First-principles data

Formula; System; Method; Remark; Result
amorphous SiO2 with 4.1 OH per nm²; "reaction O-H* + Ru(EtCp)(dmpd) → O-Ru(EtCp)* + Hdmpd (Ru(EtCp)(dmpd) = (2,4-dimethylpentadienyl)(ethylcyclopentadienyl)ruthenium) at a full inhibitor layer of butylphosphonic acid (bound by BuPO3H2 + OH* → PC4H10O3* + H2O; 3.4 per nm²), less one molecule per cell,, 1.45 nm² cell"; r2SCAN+rVV10; "not checked against measurements; an unconfirmed saddle; one patch of a glass that a learned potential made; the slab has a lower form"; "transition-state energy relative to the separated reactants 0.87 eV; surface reaction barrier starting from the adsorbed state 1.78 eV; increase in TS energy caused by the inhibitor, relative to the uninhibited surface, each at its best site 1.43 eV"
OH-terminated amorphous HfO2 (6.7 OH nm⁻²); "reaction O-H* + Hf(MeCp)2Me2 → O-Hf(MeCp)2Me* + CH4 (Hf(MeCp)2Me2 = dimethylbis(methylcyclopentadienyl)hafnium) at a full inhibitor layer of bis(dimethylamino)dimethylsilane (bound by SiMe2(NMe2)2 + H* → SiC4H12N* + C2H7N; 1.7 per nm²), less one molecule per cell,, in-plane cell area 1.19 nm²"; optB88-vdW//r2SCAN+rVV10; "not checked against measurements; one patch of a glass that a learned potential made"; "transition-state energy relative to the separated reactants -0.51 eV; surface reaction barrier starting from the adsorbed state 1.05 eV; increase in TS energy caused by the inhibitor, relative to the uninhibited surface, each at its best site 0.07 eV; reaction energy from the separated reactants to the adsorbed products -2.52 eV; reaction energy from the separated reactants to the separated products -2.17 eV"
Si40C44H60 model of a-SiC:H at 42 at% H; reaction Si-H + NH3 → Si-NH2 + H2 of one molecule with one Si-H bond, avg. over 3 typical bond sites; r2SCAN+rVV10; "barely checked against measurements; the glass is a bond-switching model; probably about 0.2 eV too low, to judge by coupled cluster on molecules; at some sites a higher saddle may lie on the way"; "energy of the transition state with respect to the separated reactants (free molecule and glass) 2.01 eV; barrier to reaction from the molecule's energetically most favourable state beside the bond 2.16 eV"
OH-terminated amorphous TiO2 (4.1 OH nm⁻²); "reaction O-[C3H9Si]* + HfCl4 → O-HfCl3* + [C3H9Si]Cl at a full inhibitor layer of (dimethylamino)trimethylsilane (bound by SiMe3(NMe2) + H* → SiC3H9* + C2H7N; 3.4 per nm²), less one molecule per cell,, in-plane cell area 1.46 nm²"; optB88-vdW//r2SCAN+rVV10; "not checked against measurements; one patch of a glass that a learned potential made"; "transition-state energy relative to the separated reactants -0.03 eV; surface reaction barrier starting from the adsorbed state 1.58 eV; reaction energy from the separated reactants to the adsorbed products -0.88 eV; reaction energy from the separated reactants to the separated products 0.29 eV"
amorphous Si3N4 film surface with NH2 and NH site densities of 4.3 and 4.3 nm⁻², respectively; "reaction N-H* + Ru(tmm)(CO)3 → N-Ru(CO)3(tmm·H)* (Ru(tmm)(CO)3 = tricarbonyl(trimethylenemethane)ruthenium) at a full inhibitor layer of HCOOH (bound by HCOOH + NH2* → CHO2* + NH3; 4.3 per nm²), less one molecule per cell,, in-plane cell area 1.16 nm²"; rev-vdW-DF2//r2SCAN+rVV10; "not checked against measurements; from a constrained structure, not a true saddle; its edge-sharing tetrahedra may be unusually reactive; one patch of a glass that a learned potential made; the slab has a lower form; the true top may be higher"; "transition-state energy relative to the separated reactants 0.88 eV; surface reaction barrier starting from the adsorbed state 1.41 eV; increase in TS energy caused by the inhibitor, relative to the uninhibited surface, each at its best site 0.49 eV"
bare Ru(0001); "reaction RuO4 → RuO3* + O* at a full inhibitor layer of trichloro(propyl)silane (bound by Si(nPr)Cl3 → SiC3H7Cl* + 2 Cl*; 1.3 per nm²), 1.57 nm² cell"; optB88-vdW//r2SCAN+rVV10; "not checked against measurements; from a constrained structure, not a true saddle; its electronic state is in doubt"; "transition-state energy relative to the separated reactants -4.41 eV; increase in TS energy caused by the inhibitor, relative to the uninhibited surface, each at its best site 0.15 eV"
clean TiN(100); "reaction Mo(NtBu)2(NMe2)2 → Mo(NtBu)2(NMe2)* + NMe2* (Mo(NtBu)2(NMe2)2 = bis(tert-butylimido)bis(dimethylamido)molybdenum) at a full inhibitor layer of acetic acid (bound by AcOH → C2H3O2* + ½ H2; 5.6 per nm²), less one molecule per cell,, in-plane cell area 1.78 nm²"; optB88-vdW//r2SCAN+rVV10; "not checked against measurements; a structure isn't fully relaxed; from a constrained structure, not a true saddle"; "transition-state energy relative to the separated reactants 0.75 eV; surface reaction barrier starting from the adsorbed state 2.14 eV; increase in TS energy caused by the inhibitor, relative to the uninhibited surface, each at its best site 3.37 eV"
bare Mo(110); "reaction Ru(tmm)(CO)3 → C7H5O3Ru* + H* (by C-H scission; Ru(tmm)(CO)3 = tricarbonyl(trimethylenemethane)ruthenium) at a full inhibitor layer of bis(dimethylamino)dimethylsilane (bound by SiMe2(NMe2)2 → SiC6H17N2* + ½ H2; 2.0 per nm²), 1.54 nm² cell"; r2SCAN+rVV10; "not checked against measurements; an unconfirmed saddle; the inhibitors move aside, over an unknown barrier"; "transition-state energy relative to the separated reactants -0.54 eV; increase in TS energy caused by the inhibitor, relative to the uninhibited surface, each at its best site 4.65 eV"
amorphous Ta2O5 with 4.7 OH per nm²; "reaction MoCl5 → MoCl4* + Cl* at a full inhibitor layer of butylphosphonic acid (bound by BuPO3H2 + OH* → PC4H10O3* + H2O; 4.7 per nm²), 1.27 nm² cell"; r2SCAN+rVV10; "not checked against measurements; from a constrained structure, not a true saddle; one patch of a glass that a learned potential made; the slab has a lower form"; "transition-state energy relative to the separated reactants 4.63 eV; surface reaction barrier starting from the adsorbed state 5.25 eV"
bare Cu(111) surface; "reaction Hf(NEtMe)4 → Hf(NEtMe)3* + NEtMe* (Hf(NEtMe)4 = tetrakis(ethylmethylamido)hafnium) at a full inhibitor layer of butanethiol (bound by BuSH → C4H9S* + ½ H2; 6.1 per nm²), less one molecule per cell,, in-plane cell area 1.48 nm²"; optB88-vdW//r2SCAN+rVV10; "not checked against measurements; a surface atom is drawn up, over an unknown barrier; from a constrained structure, not a true saddle"; "transition-state energy relative to the separated reactants 2.47 eV; surface reaction barrier starting from the adsorbed state 3.41 eV; increase in TS energy caused by the inhibitor, relative to the uninhibited surface, each at its best site 3.58 eV"
organosilicate glass (SiCOH) with CH2 as a quarter of its bridges (modelled as Si32C16O48H32); reaction Si-C + H2 → Si-H + H-C of one molecule with one Si-C bond, at one 1.86 Å bond picked for a low transition state, with the attacked Si bonded to 1 O and 3 C, and the leaving C to 2 H and 2 Si at angles of 99°, 107° and 132° to the bond; r2SCAN on r2SCAN+rVV10 geometries; "barely checked against measurements; the glass is a bond-switching model; other bonds change too; probably about 0.2 eV too low, to judge by coupled cluster on molecules"; "energy of the transition state with respect to the separated reactants (free molecule and glass) 2.75 eV; barrier to reaction from the molecule's energetically most favourable state beside the bond 2.66 eV"
bare Co(0001) surface; "reaction [C2H3O2]* + MoO2Cl2 → Cl* + [C2H3O2]MoO2Cl* at a full inhibitor layer of acetic acid (bound by AcOH → C2H3O2* + ½ H2; 6.8 per nm²), less one molecule per cell,, in-plane cell area 1.47 nm²"; r2SCAN+rVV10; "not checked against measurements; a lower path may exist; the top may be a constrained point on the way into the layer"; transition-state energy relative to the separated reactants -0.73 eV
OH-terminated amorphous Al2O3 (7.2 OH nm⁻²); "reaction O-H* + MoCl5 → O-MoCl4* + HCl at a full inhibitor layer of butylphosphonic acid (bound by BuPO3H2 + OH* → PC4H10O3* + H2O; 5.4 per nm²), in-plane cell area 1.11 nm²"; rev-vdW-DF2//r2SCAN+rVV10; "not checked against measurements; from a constrained structure, not a true saddle; one patch of a glass that a learned potential made; the reference layer relaxed to a lower form; the slab has a lower form"; "transition-state energy relative to the separated reactants 9.15 eV; surface reaction barrier starting from the adsorbed state 9.61 eV; increase in TS energy caused by the inhibitor, relative to the uninhibited surface, each at its best site 10.16 eV"
OH-terminated wz-CoO(0001), 5.7 bridge-bonded OH per nm², a model for cobalt's native oxide; reaction MoCl5 → MoCl4* + Cl*, in-plane cell area 1.40 nm²; rev-vdW-DF2//r2SCAN+rVV10; "r2SCAN+rVV10 missed its lab check on barriers; a higher saddle may lie on the way; a lower path may exist; other bonds change too; this method nearly closes the oxide's gap"; transition-state energy relative to the separated reactants -3.72 eV
amorphous silicon nitride with 20 at.% incorporated H (SiN:H, simulated as Si44N62H26); reaction Si-H + H2 → Si-H + H2 of one molecule with one Si-H bond, avg. over 3 typical bond sites; r2SCAN+rVV10; "barely checked against measurements; the glass is a bond-switching model; probably about 0.2 eV too low, to judge by coupled cluster on molecules; at some sites a higher saddle may lie on the way"; "energy of the transition state with respect to the separated reactants (free molecule and glass) 2.60 eV; barrier to reaction from the molecule's energetically most favourable state beside the bond 2.46 eV"
bare W(110) surface; reaction Si2Cl6 → Si2Cl5* + Cl*, in-plane cell area 1.13 nm²; rev-vdW-DF2//r2SCAN+rVV10; r2SCAN+rVV10 missed its lab check on barriers; transition-state energy relative to the separated reactants -0.53 eV
hydrogenated amorphous SiCN with 39 atomic percent hydrogen (simulated as Si36N22C28H54); reaction Si-C + HCl → Si-Cl + H-C of one molecule with one Si-C bond, one typical scissile bond of 1.85 Å, first coordination shell of the attacked Si: 1 H, 1 N, 2 C, of the leaving C: 1 H, 3 Si at 106°, 110° and 116° from the bond; PBE0-D3(BJ) on r2SCAN+rVV10 geometries; "barely checked against measurements; the glass is a bond-switching model; probably about 0.2 eV too low, to judge by coupled cluster on molecules; the highest of 2 saddles"; "energy of the transition state with respect to the separated reactants (free molecule and glass) 2.04 eV; barrier to reaction from the molecule's energetically most favourable state beside the bond 2.28 eV"
silicon-rich a-SiN:H ([H] = 13 at.%, cell composition Si52N56H16); reaction Si-H + H2O → Si-OH + H2 of one molecule with one Si-H bond, at one 1.49 Å bond picked as typical, with the attacked Si bonded to 1 H, 1 N and 2 Si, and the leaving H to 1 Si; PBE0-D3(BJ) on r2SCAN+rVV10 geometries; "barely checked against measurements; the glass is a bond-switching model; probably about 0.2 eV too low, to judge by coupled cluster on molecules"; "energy of the transition state with respect to the separated reactants (free molecule and glass) 1.53 eV; barrier to reaction from the molecule's energetically most favourable state beside the bond 2.23 eV"
amorphous phase of Hf2Si2O5N2; reaction Hf-N + NH3 → Hf-NH2 + H-N of one molecule with one Hf-N bond, min. found across such bonds; rev-vdW-DF2 on r2SCAN+rVV10 geometries; "barely checked against measurements; a learned potential made the glass; probably about 0.2 eV too low, to judge by coupled cluster on molecules; the search is unsure in glasses with a metal; the attacked bond doesn't fully break; a higher saddle may lie on the way"; energy of the transition state with respect to the separated reactants (free molecule and glass) -0.10 eV
carbon-doped oxide (SiCOH) with two CH3 for every three Si (amorphous Si27C18O45H54 model); reaction Si-O + HBr → Si-Br + H-O of one molecule with one Si-O bond, scissile bond 1.64 Å, one site picked for low product energy, Si reaction center bound to 3 O and 1 C, departing O bound to 2 Si at 134° from the scissile bond; PBE0-D3(BJ) on r2SCAN+rVV10 geometries; "barely checked against measurements; the glass is a bond-switching model; probably about 0.2 eV too low, to judge by coupled cluster on molecules"; "energy of the transition state with respect to the separated reactants (free molecule and glass) 1.14 eV; barrier to reaction from the molecule's energetically most favourable state beside the bond 1.32 eV"
bare (001) face of TiSi2 in the C54 structure (Strukturbericht notation); "reaction [C4H9S]* + HfCl4 → Cl* + [C4H9S]HfCl3 at a full inhibitor layer of butanethiol (bound by BuSH → C4H9S* + H*; 5.1 per nm²), less one molecule per cell,, in-plane cell area 1.57 nm²"; rev-vdW-DF2//r2SCAN+rVV10; "not checked against measurements; from a constrained structure, not a true saddle; the products lie above the transition state; the slab has a lower form; the top may be a constrained point on the way into the layer"; transition-state energy relative to the separated reactants 0.03 eV
amorphous phase of La2Si2O7; reaction Si-O + H2O → Si-OH + H-O of one molecule with one Si-O bond, attack on Si with 4 O ligands, at one bond of length 1.61 Å selected for a low TS, leaving O attached to 1 Si and 2 La at 115° and 144° relative to the bond; PBE0-D3(BJ) on r2SCAN+rVV10 geometries; "barely checked against measurements; a learned potential made the glass; other bonds change too; probably about 0.2 eV too low, to judge by coupled cluster on molecules; the search is unsure in glasses with a metal; the highest of 2 saddles; the attacked bond doesn't fully break"; energy of the transition state with respect to the separated reactants (free molecule and glass) 0.34 eV
borophosphosilicate glass (Si28B6P4O75, B:P:Si = 3:2:14); reaction Si-O + HF → Si-F + H-O of one molecule with one Si-O bond, local geometry of one site selected for a low transition state: Si–O 1.63 Å, Si–O–Si 126°, 4 O nearest neighbours at the attacked Si, 2 Si at the leaving O; rev-vdW-DF2 on r2SCAN+rVV10 geometries; "barely checked against measurements; the glass is a bond-switching model; probably about 0.2 eV too low, to judge by coupled cluster on molecules; the highest of 2 saddles"; "energy of the transition state with respect to the separated reactants (free molecule and glass) 0.58 eV; barrier to reaction from the molecule's energetically most favourable state beside the bond 0.75 eV"
Si(100)-(2×1) surface with every surface dimer terminated by one Cl per atom; "etch step (*Si)GeCl3 + Cl(g) → *Si• + GeCl4(g) (Cl• breaking the last Ge-Si back bond, from the Ge side; once the site has reacted with 2 Cl2; Ge in place of the reacting Si atom), 1.18 nm² slab cell"; r2SCAN+rVV10; "this method missed its lab check on barriers; a lower path may exist; includes the strain of a crowded layer; semilocal DFT tends to lower or remove radicals' barriers; without the halogen atom's spin-orbit coupling"; transition-state energy relative to the separated reactants 0.05 eV
bare Pt(111) surface; "reaction HfCl4 → HfCl3* + Cl* at a full inhibitor layer of bis(dimethylamino)dimethylsilane (bound by SiMe2(NMe2)2 → SiC6H17N2* + ½ H2; 1.2 per nm²), less one molecule per cell,, in-plane cell area 1.67 nm²"; optB88-vdW//r2SCAN+rVV10; "not checked against measurements; an unconfirmed saddle"; "transition-state energy relative to the separated reactants -1.74 eV; surface reaction barrier starting from the adsorbed state 0.35 eV; increase in TS energy caused by the inhibitor, relative to the uninhibited surface, each at its best site -0.51 eV"
amorphous MoO3 with 4.1 OH per nm² (a model of molybdenum's native oxide); "reaction O-H* + MoO2Cl2 → O-MoO2Cl* + HCl at a full inhibitor layer of butylphosphonic acid (bound by BuPO3H2 + OH* → PC4H10O3* + H2O; 3.4 per nm²), less one molecule per cell,, 1.46 nm² cell"; rev-vdW-DF2//r2SCAN+rVV10; "not checked against measurements; from a constrained structure, not a true saddle; one patch of a glass that a learned potential made; the products lie above the transition state; the reference layer relaxed to a lower form"; "transition-state energy relative to the separated reactants 0.09 eV; increase in TS energy caused by the inhibitor, relative to the uninhibited surface, each at its best site -0.07 eV"